Simulation summary

compound & space group & functional & remark & result \\
\hline
AlMn₃O₆ & P-1, #2 & r2SCAN+U & - & net moment 0.55 μB per atom \\
InS (indium(II) sulfide) & R3m, #160 & r2SCAN + spin-orbit coupling & - & undoped Seebeck coefficient with scattering by density of states (600 K) -994 μV/K \\
tetragonal CuGaS₂(110)/cubic Si(110) stack & - & HSE06 & not checked against measurements & conduction offset (film less substrate) 0.38 eV \\
Al₀.₇₅Ga₀.₂₅P₀.₇₅Sb₀.₂₅/GaAs, pseudomorphic on GaAs(001) & - & HSE06 + spin-orbit coupling & the electron barrier from the first layer into the second and hole barrier from the first layer into the second missed their lab checks & electron barrier from the first layer into the second -0.033 eV \\